Computed values

F-43m CdTe(110) on P-4m2 InGaSb2(100) [zincblende (110)], fit 3 by r2SCAN+rVV10 (remark: this method missed its lab check) → valence band lineup (CdTe measured from InGaSb2) -0.75 eV, conduction band lineup (CdTe measured from InGaSb2) 0.32 eV
Au2Pb contact to ZnO (000-1) by r2SCAN with HSE06 band edges (remark: this method failed its lab check) → n-type Schottky barrier height 1.20 eV, p-type Schottky barrier height 1.30 eV
crystalline TaN on amorphous HfSiO4 by r2SCAN with HSE06 band edges (remark: a learned potential made the glass; doubtful) → p-type Schottky barrier height 3.659 eV
Zn3Hf on amorphous Al2O3 by r²SCAN (remark: a learned potential made the glass; this method failed a lab check: effective work function on HfO₂) → effective gate work function φm,eff 3.957 eV
F-43m ZnS (110)/F-43m TbNiSb (110) by r2SCAN+rVV10 with HSE06 band edges (remark: 4f levels left out) → valence band lineup (ZnS measured from TbNiSb) -1.71 eV, conduction band lineup (ZnS measured from TbNiSb) 1.24 eV
Pm-3m RuAl (110) on Ia-3 Y2O3 (110) by r2SCAN+rVV10 → minimum distance across the interface d_min 1.86 Å, interfacial dipole shift 2.39 eV
F-43m AlP (110) on P-4m2 Ga2AsP (100) [zincblende (110)], coincidence cell 3 by r2SCAN+rVV10 → work of separation (WoS) 1.24 J/m^2, closest atomic contact across the interface 2.24 Å, potential step due to the interface dipole -0.04 eV
largely disordered BeMo on amorphous ZrO2 with 2 O/nm² between them by r2SCAN with HSE06 band edges (remark: a learned potential made the glass; doubtful) → p-type Schottky barrier height 4.001 eV
La3Sn7 contact to ZnSe (001) by r2SCAN with HSE06 band edges (remark: this method failed its lab check) → n-type Schottky barrier height 0.51 eV, p-type Schottky barrier height 1.78 eV
TaSe2/single-layer SnSe2 junction by r2SCAN+rVV10 → unrelaxed work of separation W_sep 0.258 J/m^2, interlayer spacing at the contact 3.398 Å, WF of the contact 5.604 eV, change in vacuum level upon adsorption of the 2D material -0.045 eV
Pnma CaZrO3(100) on P21/c Sr2B2O5(001) by r2SCAN+rVV10 → work of interfacial separation 1.46 J/m^2, minimum distance across the interface d_min 2.23 Å, interfacial dipole shift 1.89 eV
Pm-3m YMg(100) on R-3 BiI3(0001) by r2SCAN+rVV10 → minimum distance across the interface d_min 2.86 Å, interfacial dipole shift -0.73 eV
Bi contact to Ge (110) by r²SCAN → interfacial energy σ 0.53 J/m^2
HfNi2Si2 contact to GaN (000-1) by r2SCAN with HSE06 band edges (remark: this method failed its lab check) → n-type Schottky barrier height 0.16 eV, p-type Schottky barrier height 2.99 eV
amorphous Ga0.8Sn0.2O1.6/GaN insulator-semiconductor interface by r2SCAN with hybrid band edges (remark: a learned potential made the glass) → valence band offset (barrier for holes) 1.052 eV
P63/mmc Cr2AlC (0001) on Pm-3n Mo3Ge (110) by r2SCAN+rVV10 → work of interfacial separation 5.03 J/m^2, minimum distance across the interface d_min 2.22 Å, Φ(Cr2AlC) − Φ(Mo3Ge) 0.75 eV